Computed values

Compound; Space group; Case; Functional; Density of states within about 0.4 eV of the Fermi level [states/eV per atom]
HfTaC2; P-4m2; -; MS2; 0.324
Co2NiSi6; P-3m1; As substituting for Si (next to 1 Co and 3 Ni), 4.17% As; PBEsol; 0.245